Calculated properties

Calculations on an O vacancy with added N near the interface of amorphous SiO2 on amorphous InGaZnO4 (model 2) (0.5 Å into the amorphous SiO2 from interface 2) with HISS (remark: one site in one model; includes a wider rearrangement of the stack; the same calculation in HSE06 missed its lab check) yield a (+3/+2) charge transition level above the VBM of amorphous InGaZnO4 of 1.64 eV.